DFT results

With r2SCAN, we obtain for a random substitutional alloy of BaMo₀.₁W₀.₉O₄ (#88) an E_f of -2.9 eV per atom.
Calculations on La₆CN₂ (#12) with r2SCAN+rVV10 yield an E_f of -0.8 eV per atom.
Calculations on a random substitutional alloy of Sc₀.₇₅Bi₀.₂₅VO₄ (#141) with r2SCAN yield an E_f of -2.9 eV per atom.
Calculations on a random substitutional alloy of Cu₀.₃₃₃Ag₂.₆₆₇AsS₄ (#31) with r2SCAN yield an E_f of -0.2 eV per atom.
Calculations on ZrSnTe (P4/nmm) with r2SCAN yield an E_f of -0.8 eV per atom.
Calculations on C₈H₇Co₂O₆P (#9) with r2SCAN+rVV10 yield an E_f of -0.7 eV per atom.
Calculations on a random alloy of GdTi0.375Al0.625O3 (Pnma) with r2SCAN+U yield an E_f of -3.6 eV per atom.
Calculations on Cd₄SiS₆ (#9) with r2SCAN yield an E_f of -0.8 eV per atom.
With r2SCAN, we obtain for PdO2 (P42/mnm) an E_f of -0.4 eV per atom.
Calculations on BaMnB₂O₅ (#14) with r2SCAN+U yield an E_f of -2.8 eV per atom.
Calculations on BiMoO₄ (#63) with r2SCAN yield an E_f of -1.8 eV per atom.
Calculations on a random substitutional alloy of V₀.₆₅Ti₀.₃₅O₂ (#62) with r2SCAN+U yield an E_f of -2.7 eV per atom.
With r2SCAN, we obtain for a random substitutional alloy of YMo₀.₂₅Mn₀.₇₅B₄ (#55) an E_f of -0.6 eV per atom.
With r2SCAN+rVV10, we obtain for Fe₂Ga₂S₅ (#194) an E_f of -0.7 eV per atom.
With r2SCAN+rVV10, we obtain for Na2SnBr6 (P-31m) an E_f of -1.2 eV per atom.
Calculations on YbZn2As2 (P-3m1) with r2SCAN yield an E_f of -0.8 eV per atom.
Calculations on YbOs₂Si₂ (#139) with r2SCAN yield an E_f of -0.7 eV per atom.
With r2SCAN, we obtain for ordered Ga₀.₇₅Al₀.₂₅N (#6) an E_f of -0.9 eV per atom.
Calculations on stannite Cu2HgSiTe4 (I-42m) with r2SCAN+rVV10 yield an E_f of -0.1 eV per atom.
Calculations on NpCl₃F (#12) with r2SCAN+rVV10 yield an E_f of -2.6 eV per atom.
Calculations on SrBiO₃ (#12) with r2SCAN yield an E_f of -2.0 eV per atom.
Calculations on a random substitutional alloy of V₃Si₀.₅Ga₀.₅ (#223) with r2SCAN yield an E_f of -0.4 eV per atom.
With r2SCAN+rVV10, we obtain for Ac(NO₃)(OH)₂ (#4) an E_f of -1.7 eV per atom.
Calculations on 1T-niobium diselenide with r2SCAN+rVV10 yield an E_f of -1.0 eV per atom.
Calculations on LaNiC2 (Amm2) with r2SCAN yield an E_f of -0.3 eV per atom.
With r2SCAN, we obtain for Zr3NbC4 (R-3m) an E_f of -0.9 eV per atom.
Calculations on AcH₂Br (#164) with r2SCAN+rVV10 yield an E_f of -1.3 eV per atom.
Calculations on Pt₂Te (#63) with r2SCAN+rVV10 yield an E_f of -0.2 eV per atom.
Calculations on a random substitutional alloy of Ag₀.₆₃₃Cu₀.₃₆₇GaO₂ (#166) with r2SCAN yield an E_f of -1.4 eV per atom.
With r2SCAN+U, we obtain for a random substitutional alloy of Ca₀.₅La₀.₅VO₃ (#62) an E_f of -3.1 eV per atom.
Calculations on Gd2SiI2 (P-3m1) with r2SCAN+rVV10 yield an E_f of -1.3 eV per atom.
With r2SCAN, we obtain for a random substitutional alloy of La₃Ir₀.₈₇₅Ta₀.₁₂₅O₇ (#63) an E_f of -3.0 eV per atom.